r²SCAN run on Co8Rh15WS32 (R-3m) (remark: the magnetic order is undecided) finished: largest atomic moment = 2.13 μB, magnetisation = 0.04 T
r2SCAN+rVV10 run on Mg2Ni3P(20-25) surface (R-3m), no spin finished: surface energy = 1.8 J/m2
r2SCAN+rVV10 run on InGe6Te8 (R-3) finished: net moment = 0.0 μB/atom
r²SCAN run on AgCuZnSnTe4 (I-4), neutral Zn vacancy, Zn-rich finished: defect formation energy = 1.5 eV
r²SCAN run on Sc11Ga20TcO48 (P1) finished: net moment = 0.0 μB/atom
the study of adsorption in HSE06 (starting from r2SCAN's structures) run on Pd6Cu7 (P63/mmc), (0001) surface (remark: on one of two sides that nearly tie) finished: adsorption energy of H by HSE06 = -0.36 eV, adsorption energy of H less that of CO by HSE06 = 1.04 eV
r2SCAN+U run on Ni2Co(PO4)2 (P2_1) finished: net moment = 0.0 μB/atom
HSE06, as a correction to r2SCAN+rVV10 run on CuInGeS4(100) surface (I-4) finished: ionisation energy by HSE06 = 7.27 eV, electron affinity by HSE06 = 4.77 eV
r²SCAN run on La4AsTe3 (Cmmm), face: (0 1 0) finished: surface energy of the lowest termination of (010) = 0.37 J/m², work function of the lowest termination of (010) = 2.81 eV
r2SCAN+rVV10 run on Cu2ZnSnTe3Se(012) surface (P1) finished: surface energy = 0.5 J/m2
r2SCAN+rVV10 run on La2MgPdO6 (P2_1/c) finished: bulk modulus = 158 GPa
r²SCAN run on ThFe2Si2(001) surface (I4/mmm) finished: work function = 2.7 eV
r²SCAN run on Pr3Ni6Ga2 (Im-3m) finished: energy of formation = -0.4 eV/atom
LDA run on Ti2Si(112) surface (I4/mcm) finished: surface energy = 2.5 J/m2
RPBE run on BaCu3O4(001) surface (Cmmm), slab: large (remark: relaxed again to a volume 9% larger than its try's) finished: adsorption energy of O by RPBE = 1.71 eV, adsorption energy of OH by RPBE = -0.06 eV, adsorption energy of O less that of OH by RPBE = 1.77 eV
r2SCAN+rVV10 run on KLuZnTe3 (Cmcm) finished: shear modulus = 13 GPa, Young's modulus = 33 GPa